{"compound": "C at the asymmetric 52.2° grain boundary (3 -4 0)/(2 -11 10) (Σ75) in CsCl-type NiAl", "system": "lowest arrangement found, 4.88 solute atoms per nm²", "method": "r2SCAN", "remark": "the solute changed the boundary's structure; a lower structure may exist", "shortest C-Ni distance [Å]": 1.84, "mean Voronoi volume of the C solute atoms [Å³]": 9.2}